{"formula": "Ru4As6BiP", "sg": "Cm, no. 8", "xc": "LDA", "remark": "doubtful: it includes the strain energy of another functional's geometry", "energy relative to the composition-weighted average of Ru2As3P and Ru2As3Bi in their Pm forms [meV per atom]": 13.71}